{"formula": "isolated Mo⁰–Ru⁰ atom pair", "case": "lowest-energy electronic solution found", "xc": "scalar-relativistic r²SCAN", "ε_HOMO(R = 0.7 Å) [eV]": -3.94, "ε_HOMO(R = 0.8 Å) [eV]": -4.25, "ε_HOMO(R = 0.9 Å) [eV]": -4.12, "ε_HOMO(R = 1 Å) [eV]": -4.13, "ε_HOMO(R = 1.1 Å) [eV]": -3.65, "ε_HOMO(R = 1.2 Å) [eV]": -3.49}
{"formula": "reaction AlH3(N(CH3)3)* → AlH3* + N(CH3)3* on Al/Ni-terminated NiAl(110) precovered with 3.7 (Cp) per nm²", "case": "surface cell area 1.64 nm²", "xc": "harmonic transition-state theory on rev-vdW-DF2", "remark": "this method missed its lab check on clean surfaces' barriers; only an estimate, as no saddle converged; may be too fast, as any rise to the separated fragments isn't counted", "decadic logarithm of the forward rate coefficient in s⁻¹ at 200 °C": 6.5, "decadic logarithm of the forward rate coefficient in s⁻¹ at 300 °C": 7.7, "decadic logarithm of the forward rate coefficient in s⁻¹ at 400 °C": 8.5, "log10(s_r) at 300 °C, with s_r the reactive sticking coefficient without blocking by the layer": -2.2}
{"formula": "one Re atom on a free-standing h-BN sheet, one layer thick, with a 21.8° grain boundary built from 5-7 dislocation cores with B-B bonds", "xc": "r²SCAN+rVV10", "remark": "this method missed its lab check", "energy relative to bulk Re at its deepest site [eV]": 6.63, "transition-state energy of through-layer migration, bulk rhenium as reference [eV]": 8.58, "relative energy of the deepest site (zero: adatom on pristine sheet) [eV]": -1.11, "energy at the through-sheet saddle point with respect to an adatom on the defect-free sheet [eV]": 0.84}
{"formula": "amorphous In-Ga-Zn oxide (In:Ga:Zn = 2:1:3)", "case": "metal with a share of the trapped electrons at interstitial H (charge -1; with two electrons trapped on metals)", "xc": "LAK ΔSCF on r²SCAN geometries", "remark": "not checked against measurements; a learned potential made the glass; some sites may ionize in a larger cell; most sites include a lasting rearrangement of the glass; most sites are probably less stable than at charge +1", "1-standard-deviation spread of the In 3d XPS chemical shift over the 6 sites at which that atom is indium [eV]": 0.33}
{"formula": "single-silanol-terminated (101) surface of α-cristobalite SiO2 with a hydroxyl density of 4.9 nm⁻²", "case": "etch step (*O)3Zr(OH) + HF(g) + H2O(g) → (*O)3ZrF + H2O(g) + H2O(g) (HF replacing OH, with H2O as the proton's relay; Zr in place of the reacting Si atom), 1.63 nm² surface cell", "xc": "HSE06-D3(BJ)//r²SCAN+rVV10", "remark": "the saddle covers only a later part of the step; the saddle may be that of another motion", "theoretical thin-slab bandgap (transition state, surface states included) [eV]": 7.17}
{"formula": "gas-phase dissociative electron attachment e⁻ + SnMeBr2 → SnMeBr⁻ + Br", "xc": "r²SCAN-D4//ωB97X-D3(BJ)", "remark": "not checked against measurements", "thermochemical threshold at 0 K [eV]": 0.87}
{"formula": "gaseous As(NH2)3", "case": "name: triaminoarsine", "xc": "ωB97M-V//ωB97X-D3(BJ)", "remark": "not checked against measurements", "vertical ionization energy [eV]": 8.86, "first adiabatic ionization energy [eV]": 8.11}
{"formula": "HZO", "sg": "Pc, no. 7", "case": "hydrogen interstitial neighboring a hydrogen interstitial, ordered alloy, ground-state structure in each charge state", "xc": "DD-r²SCAN", "remark": "not checked against measurements", "relaxation volume in charge state -2 with the Fermi level at the valence band maximum [Å^3]": 6.1, "relaxation volume (charge state -2, electron reservoir at the CBM) [Å^3]": 1.8, "slope of defect formation energy vs. (001) biaxial tensile strain, charge state -2, Fermi level at VBM [meV/%]": -17, "strain coefficient of the formation energy for uniaxial stress along [100], tension positive, charge state q = -2, E_F = VBM [meV/%]": 86}
{"formula": "addition RuOF4(g) + H2(g) → RuH(OH)F4(g)", "xc": "r²SCAN-D4//ωB97X-D3(BJ) (ωB97X-V for some structures)", "remark": "not checked against measurements; spin-contaminated; a species has a lower, rearranged form", "heat of reaction ΔH at 298 K [kJ mol⁻¹]": 67.0}
{"formula": "layered hexagonal (held flat) Al0.75Sc0.25N with Y on 8.33% of the cation sites", "case": "clamped to the wurtzite phase's (0001) plane at +2% biaxial strain, one quasi-random Al32Sc12Y4N48 cell", "xc": "r²SCAN+rVV10", "cell volume per cation [Å^3]": 21.72, "c/a ratio": 1.335, "σ_in-plane, mean (+ tensile, − compressive) [GPa]": -13.3}
{"formula": "an isolated pair of neutral Cu and Tc atoms", "case": "lowest electronic state found, the interaction energy over the bare nuclei's repulsion", "xc": "scalar-relativistic r²SCAN", "remark": "not checked against measurements; r2SCAN's free Tc atom has a configuration that isn't the lowest in CCSD(T)", "φ(r = 1.5 Å)": 0.000901, "φ(r = 1.6 Å)": 0.000536, "φ(r = 1.8 Å)": 9.17e-05, "φ(r = 2 Å)": -0.000123, "φ(r = 2.2 Å)": -0.000232}
{"formula": "the intermediate in the aqueous cleavage of the Ti-N bond of Ti(OH)3-NH2 (a cluster model of the oxidised surface of a nitride of Ti) by HO2⁻ (keeping its O-O bond)", "case": "3 further explicit waters, etchant at 1 mol/L, a path on which the metal first binds the new group; at this point: with the bond whole and a new group other than water on the metal", "xc": "ωB97M-V/SMD//B3LYP-D4", "Ti-N Wiberg bond order (bond to the leaving group)": 0.34, "intrinsic atomic orbital (IAO) charge on the Ti center [e]": 1.38, "charge of the departing N atom in the intrinsic atomic orbital basis [e]": -0.79}
{"formula": "NH2/NH-terminated β-Si3N4(0001) (6.0 and 6.0 nm⁻², respectively)", "case": "etch step (*N)2(*NH)SiF + H2O(g) + H2O(g) → (*N)2SiF(OH)···*NH2 + H2O(g) (H2O adding across the Si-N back bond (to *NH), with a second H2O as the proton's relay), 1.50 nm² surface cell", "xc": "ωB97M-V//r²SCAN+rVV10 with a CCSD(T) cluster correction", "remark": "not checked against measurements", "initial-state coadsorption energy E_coads for both molecules (negative values indicate binding) [eV]": -0.88, "reaction energy from the separated reactants to the separated products [eV]": 0.68, "ΔE from separated reactants to adsorbed products, prior to desorption [eV]": 0.32, "desorption energy (E_des) of the gas-phase product [eV]": 0.36}
{"formula": "C49 titanium disilicide", "case": "r2SCAN-relaxed structure, a < c < b", "xc": "HSE06 + Boltzmann transport with a constant mean free path", "remark": "not checked against measurements", "three-axis average of the transverse orbital MR at a field-mean free path product of 100 T nm [%]": 2.5, "three-axis average of the transverse orbital MR at a field-mean free path product of 1000 T nm [%]": 61, "three-axis-averaged longitudinal orbital magnetoresistance at Bλ = 100 T·nm [%]": 1.6, "three-axis-averaged longitudinal orbital magnetoresistance at Bλ = 1000 T·nm [%]": 31}
{"formula": "clean Ru(0001) surface", "case": "band of the skeletal bend at CH bonded to two C and Ru (mixed with the skeletal bend at C bonded to two C and N; 2 modes per cell) at the reacting site after the step aniline → NHPh* + H* (aniline dissociates at a bond to H), cell area 1.0 nm²", "xc": "PBEsol", "remark": "not checked against measurements; the product may have lower forms", "surface-normal component of the infrared intensity per cell [km/mol]": 0.5}
{"formula": "bixbyite indium(III) oxide", "sg": "Ia-3, no. 206", "case": "manganese substituting for indium, most stable configuration of each charge state", "xc": "HSE06", "remark": "the supercell may bias an open shell's anisotropy; not checked against measurements", "variation in defect formation energy with Fermi level at the top of the valence band, charge state +1, isotropic volume change of -1.5% [meV]": -175, "variation in defect formation energy with Fermi level at the top of the valence band, charge state +1, isotropic volume change of +1.5% [meV]": 165, "E_f(ε) − E_f(0) for charge state q = +1 with E_F at the VBM, biaxial strain ε = -2% in the (001) plane, most favorable orientation [meV]": -203, "E_f(ε) − E_f(0) for charge state q = +1 with E_F at the VBM, biaxial strain ε = +2% in the (001) plane, most favorable orientation [meV]": 255, "change in defect formation energy at -1% strain under uniaxial stress along [110] for charge state +1, most favorable orientation, Fermi level at the VBM [meV]": -51, "change in defect formation energy at +1% strain under uniaxial stress along [110] for charge state +1, most favorable orientation, Fermi level at the VBM [meV]": 24}
{"formula": "non-crystalline In-Ga oxide of metal composition In:Ga = 1:2", "case": "O atom (bonded to 3 Ga; to 1 In and 2 Ga without the defect; 3.06 Å from the defect) at an O vacancy (charge 0; the missing O was bonded to 1 In and 2 Ga; nearest metals Ga at 1.6 Å, Ga at 1.8 Å, In at 2.2 Å, Ga at 3.2 Å and Ga at 3.5 Å)", "xc": "r²SCAN", "remark": "such values missed their lab check; a learned potential made the glass", "nuclear quadrupole coupling constant C_Q of ¹⁷O [MHz]": 5.45, "quadrupolar asymmetry parameter η_Q": 0.66}
{"formula": "amorphous InGaZnO_x (In/Ga/Zn molar ratio 5/1/6)", "case": "Zn atom (bonded to 4 O; 2.78 Å from the defect) at an O vacancy (charge +2; the missing O was bonded to 1 In, 1 Ga and 2 Zn; nearest metals Zn at 2.0 Å, Ga at 2.1 Å, In at 2.3 Å, Zn at 2.8 Å and Zn at 3.0 Å)", "xc": "r²SCAN", "remark": "not checked against measurements; a learned potential made the glass; without the cell's charged background, about 0.2 eV higher per unit of positive charge; with the core hole its sign may differ", "Zn 1s XPS binding energy shift (initial-state approximation) referenced to the mean of all Zn sites in the defect-free film [eV]": 0.20, "Zn 1s binding energy shift in the initial-state approximation, relative to the same atom without the defect [eV]": 0.07}
{"formula": "wurtzite ZnO", "sg": "P63mc", "case": "N on O's site next to N on O's site, charge +1, spin 1/2, about C1 symmetry, nucleus: Zn with 3 O at 1.95 to 2.00 Å and 1 Zn at 2.57 Å, 5.25 Å from the atom with the most spin", "xc": "r²SCAN on HSE06 geometries", "remark": "this charge is never the stable one", "C_Q(⁶⁷Zn) [MHz]": 13.2, "∫(ρ↑ − ρ↓) dV over the atom's Voronoi cell [electrons]": 0.022}
{"formula": "the gas-phase reaction AlH3(NEtMe2) + H2O → AlH2(OH)(NEtMe2) + H2", "xc": "transition-state theory on ωB97M(2)//PBE0-D3(BJ)", "remark": "not checked against measurements; the barrier from the reactants' complex may be much higher", "log10 of the pseudo-first-order rate coefficient (s⁻¹) at 200 °C under 100 Pa of the co-reactant": -2.2, "log10 of the pseudo-first-order rate coefficient (s⁻¹) at 300 °C under 100 Pa of the co-reactant": -1.5, "log10 of the pseudo-first-order rate coefficient (s⁻¹) at 400 °C under 100 Pa of the co-reactant": -0.9}
{"formula": "amorphous InGaZnO_x (In/Ga/Zn molar ratio 4/1/1)", "case": "O atom (bonded to 1 In and 2 Ga; 3.39 Å from the defect) at an O vacancy (charge 0; the missing O was bonded to 3 In and 1 Zn; nearest metals In at 1.9 Å, In at 2.0 Å, In at 2.4 Å, Zn at 2.7 Å and Ga at 3.6 Å)", "xc": "HSE06 on r²SCAN geometries", "remark": "such values missed their lab check; a learned potential made the glass; it may ionize in a larger cell", "nuclear quadrupole coupling constant C_Q of ¹⁷O [MHz]": 4.69}
{"formula": "breakdown of RhCl(PF3)* into RhCl* and PF3* on an Rh(111) surface carrying a preadsorbed Cl layer of 6.0 atoms per nm²", "case": "surface cell area 1.01 nm²", "xc": "rev-vdW-DF2", "remark": "this method puts whole depositions too far uphill; the layer rearranges into a higher form than its reference, and a lower one may exist; an adsorbed state may be short-lived", "energy of reaction with all species adsorbed separately [eV]": -0.25}
{"formula": "O vacancy near the SiO2/polar-GaN interfaces", "case": "SiO2/GaN interface #1 (Ga-polar, (0001)), 4.4 Å on the amorphous SiO2 side, bonded to 2 Si", "xc": "HSE06", "remark": "one site in one model", "net spin magnetic moment in charge state +1 [Bohr magnetons]": 1, "minimum silicon–silicon separation across the vacancy in the +1 charge state [Å]": 4.73, "Hirshfeld spin moment of the Si atom carrying the most spin, charge state +1 [Bohr magnetons]": 0.61}
{"formula": "Ge(001)-(2×1) with all other surface sites capped by Cl", "case": "reaction SiH2Cl2(g) → SiHCl2* + H* (dissociative adsorption) at the two atoms of one dimer (bare Ge and bare Ge), 2.56 nm² surface cell", "xc": "transition-state theory on HSE06-D3(BJ)//r²SCAN+rVV10", "remark": "r2SCAN+rVV10 missed its lab check on barriers", "log10 of the rate in s⁻¹ per unoccupied site for gas-phase reactant at 1 Torr crossing the barrier at 300 °C": 0.6, "log10 of the rate in s⁻¹ per unoccupied site for gas-phase reactant at 1 Torr crossing the barrier at 400 °C": 0.6, "log10 of the rate in s⁻¹ per unoccupied site for gas-phase reactant at 1 Torr crossing the barrier at 500 °C": 0.7, "log k (base 10, s⁻¹) referenced to the adsorbed state, T = 300 °C": 5.0, "log k (base 10, s⁻¹) referenced to the adsorbed state, T = 400 °C": 6.1, "log k (base 10, s⁻¹) referenced to the adsorbed state, T = 500 °C": 6.8}
{"formula": "Ta(N(CH3)2)(NH) adsorbed on N-terminated ε-TaN(10-11)", "xc": "r²SCAN+rVV10//rev-vdW-DF2", "remark": "the same calculation in rev-vdW-DF2 missed its lab check", "formation energy (reference phases: Ta(s), CH4(g), NH3(g), H2(g)) [eV]": -0.61}
{"formula": "R3m-phase InGaZnO4 doped on the In site at Sn/(Sn + In) = 11.1 at.% (1.4×10²¹ Sn atoms/cm³)", "case": "Ga and Zn on separate crystal planes, periodically arranged neutral dopants, cell fixed to the undoped r2SCAN one, spin-orbit interaction omitted", "xc": "r²SCAN", "remark": "not checked against measurements", "doping-induced valence band edge shift (aligned at the host cores) [eV]": 0.014, "fraction of spectral weight preserved at the valence band edge [%]": 99, "Sn character at the top of the valence band [%]": 0.0, "ΔE_CBM (doped minus undoped, host cores aligned) [eV]": -0.129, "unfolded weight at the conduction band edge E_c [%]": 98, "Sn contribution to the conduction band minimum [%]": 3.9}
{"formula": "gas-phase dissociative electron attachment e⁻ + n-C4F9 → n-C3F7 + CF2⁻", "case": "parent molecule: nonafluorobutyl radical", "xc": "B2GP-PLYP-D3(BJ)//ωB97X-D3(BJ)", "remark": "not checked against measurements", "thermochemical threshold at 0 K [eV]": 1.97}
{"formula": "Lu-substituted wurtzite GaN (8.33% cation-site substitution)", "case": "cell and ions relaxed to zero stress, one Ga44Lu4N48 SQS cell, single ferroelectric domain", "xc": "LDA", "remark": "not checked against measurements", "C11 [GPa]": 332, "C12 [GPa]": 139, "C13 [GPa]": 112, "C33 [GPa]": 346, "C44 [GPa]": 87}
{"formula": "the aqueous cleavage of the Si-N bond of SiH2(NH2)-NHSiH3 (a cluster model of hydrogen-rich nitride or polysilazane) by F⁻", "case": "3 further explicit waters, etchant at 1 mol/L, an alternative to the lowest path found, associative path", "xc": "DLPNO-CCSD(T)/CBS//B3LYP-D4 plus ωB97M-V/SMD solvation", "remark": "this method missed its lab check; rough, as a constrained structure stands in for a saddle; ωB97M-V's Si-N barriers are far below those from measured etch rates", "ΔG‡ at 25 °C (maximum rise in G from the reactants or any prior minimum) [kJ mol⁻¹]": 73.8}
{"formula": "4H-SiC", "sg": "P63mc", "case": "interstitial Fe, net spin 2 μB at charge +2 and 3 μB at charge +1, in a metastable form at charge +2", "xc": "HISS + one-dimensional multiphonon theory with HSE06 coupling", "remark": "a lower electronic state was found; from an extrapolated curve; such values missed their lab check badly, and real capture can be far faster", "direct NMP hole capture cross section, 300 K, charge state +1 [cm²]": 6.7e-18}
{"formula": "LaAuAl3", "sg": "I4mm", "case": "r2SCAN structure", "xc": "PBEsol", "a-axis ρ₀λ figure of merit in the constant-mean-free-path approximation [×10⁻¹⁶ Ω m²]": 22.0, "(ρ₀λ)_c, constant mean free path [×10⁻¹⁶ Ω m²]": 23.6, "resistivity × mean free path (constant MFP, based on direction-averaged conductivity) [×10⁻¹⁶ Ω m²]": 22.5}
{"formula": "non-crystalline Ga-Zn oxide of metal composition Ga:Zn = 1:2", "case": "O atom (bonded to 4 Zn at 1.95 to 1.99 Å), pristine, quenched model 2", "xc": "r²SCAN with semicore states", "remark": "such values missed their lab check; a learned potential made the glass", "nuclear quadrupole coupling constant C_Q of ¹⁷O [MHz]": 1.68}